First-principles data

[r²SCAN ΔSCF] monoclinic hafnium dioxide [P21/c, no. 14], lanthanum incorporated on the hafnium sublattice neighboring tin incorporated on the hafnium sublattice, charge -1, atom: Sn with 6 O at 1.97 to 2.14 Å, part of the defect (remark: such values missed their lab check, which had only other elements): Sn 3d binding energy minus that of tin substituting for hafnium in charge state 0 = -0.29 eV, initial-state contribution to the Sn 3d core-level shift relative to substitutional Sn on the Hf site in charge state 0 = -0.33 eV, final-state relaxation contribution to the Sn 3d BE shift (reference: Sn on the Hf sublattice at charge 0) = 0.04 eV
[rev-vdW-DF2 with HSE06 band edges] bixbyite lanthanum(III) oxide, magnesium incorporated on the lanthanum sublattice, 8a site, 6-fold coordinated by O, average neighbour distance 2.45 Å, with elemental reservoirs (remark: not checked against measurements): defect formation energy at mid-gap = 3.98 eV, energetically most favorable charge state, Fermi level halfway between VBM and CBM = -1 e
[DD-PBE0 on HSE06 geometries] 4H-carborundum, chlorine incorporated on the carbon sublattice neighboring a silicon-on-carbon antisite, 4H polytype, charge +2, spin 1/2, on the hexagonal site of C and the quasi-cubic site of C, about Cs symmetry, nucleus: Si with 4 C at 1.88 to 1.89 Å and 1 Si at 2.64 Å, 2.64 Å from the atom with the most spin, mean of 2 alike (remark: the isotropic part lacks core polarization): isotropic HFCC of ²⁹Si = -31.2 MHz, ²⁹Si anisotropic HFCC A_aniso (A∥ = A_iso + 2A_aniso) = -0.76 MHz
[optB88-vdW//rev-vdW-DF2] surface reaction CH3C(C)C(C)CH3_ads → CH3C(C)C(C)CH2_ads + H_ads on RuAl(110), Al/Ru termination (remark: the same calculation in rev-vdW-DF2 missed its lab check): energy barrier for the surface reaction from the adsorbed initial state = 1.14 eV